Calculated properties

## amorphous InGaZnO4 of low density (4.75 g/cm³), Ga atom (bonded to 4 O at 1.81 to 1.95 Å) (the lower in coupling of 2 such), defect-free, quenched sample 4
LAK on r2SCAN geometries results
remark: such values missed their lab check; a learned potential made the glass
⁷¹Ga quadrupole coupling C_Q (eQV_zz/h): 22.4 MHz

## In-Ga-Zn oxide (amorphous, 4:2:3 metal atomic ratio), Ga atom (bonded to 4 O at 1.79 to 1.94 Å), defect-free, melt-quenched sample 6
LAK on r2SCAN geometries results
remark: such values missed their lab check; a learned potential made the glass; the sign means little, as η is near 1
⁷¹Ga quadrupole coupling C_Q (eQV_zz/h): 26.6 MHz

## Ga-Zn-O in the amorphous phase (Ga:Zn at. ratio 5:1), Ga atom (bonded to 5 O; 2.55 Å from the defect) at interstitial H (charge -1; as a hydroxyl; nearest metals Ga at 2.4 Å, Ga at 2.6 Å, Ga at 2.6 Å, Ga at 2.8 Å and Zn at 2.8 Å)
LAK on r2SCAN geometries results
remark: such values missed their lab check; a learned potential made the glass; it may ionize in a larger cell; metals trap two of the electrons, and in HSE06 such forms are almost never as stable as charge +1; includes a lasting rearrangement of the glass
⁷¹Ga quadrupole coupling C_Q (eQV_zz/h): 12.2 MHz

## amorphous Ga2O3, Ga atom (bonded to 5 O; 2.85 Å from the defect) at interstitial H (charge +1; as a hydroxyl; nearest metals Ga at 2.2 Å, Ga at 2.3 Å, Ga at 2.6 Å, Ga at 2.9 Å and Ga at 2.9 Å)
r²SCAN results
remark: such values missed their lab check; a learned potential made the glass; includes a lasting rearrangement of the glass
⁷¹Ga quadrupole coupling C_Q (eQV_zz/h): -6.9 MHz
quadrupolar asymmetry parameter ηQ: 0.39

## In-Ga-O in the amorphous phase (In:Ga at. ratio 1:2), Ga atom (bonded to 5 O; to 6 O without the defect; 3.62 Å from the defect) at interstitial H (charge -1; as a hydroxyl; nearest metals Ga at 2.4 Å, In at 2.5 Å, In at 2.8 Å, Ga at 2.9 Å and Ga at 3.0 Å)
LAK on r2SCAN geometries results
remark: such values missed their lab check; a learned potential made the glass; it may ionize in a larger cell; metals trap two of the electrons, and in HSE06 such forms are almost never as stable as charge +1
⁷¹Ga quadrupole coupling C_Q (eQV_zz/h): -30.1 MHz

## In-Ga-Zn oxide (amorphous, 1:2:1 metal atomic ratio), Ga atom (neighbours O at 1.85, 1.96 and 1.99 Å; H at 1.55 Å; nearest metal Zn at 3.15 Å; 1.55 Å from the defect) at an O vacancy holding one H (charge +1; as H on metal; the missing O was bonded to 3 Ga; nearest metals Ga at 1.7 Å, Ga at 2.7 Å, Zn at 3.2 Å, Ga at 3.3 Å and Zn at 3.5 Å)
r²SCAN results
remark: such values missed their lab check; a learned potential made the glass
⁷¹Ga quadrupole coupling C_Q (eQV_zz/h): -29.9 MHz
quadrupolar asymmetry parameter ηQ: 0.88

## amorphous In-Ga oxide (In:Ga = 1:1), Ga atom (bonded to 4 O; 3.07 Å from the defect) at interstitial H (charge +1; as a hydroxyl; nearest metals Ga at 2.4 Å, Ga at 2.5 Å, In at 2.5 Å, In at 2.6 Å and Ga at 3.1 Å)
HSE06 on r2SCAN geometries results
remark: such values missed their lab check; a learned potential made the glass
⁷¹Ga quadrupole coupling C_Q (eQV_zz/h): 25.5 MHz

## In-Ga-Zn oxide (amorphous, 2:3:1 metal atomic ratio), Ga atom (bonded to 4 O; 3.87 Å from the defect) at interstitial H (charge -1; as H on metal; nearest metals In at 1.8 Å, Ga at 1.8 Å, Zn at 2.8 Å, Ga at 3.0 Å and In at 3.1 Å)
r²SCAN results
remark: such values missed their lab check; a learned potential made the glass; usually not the lowest form at this charge
⁷¹Ga quadrupole coupling C_Q (eQV_zz/h): 6.2 MHz
quadrupolar asymmetry parameter ηQ: 0.35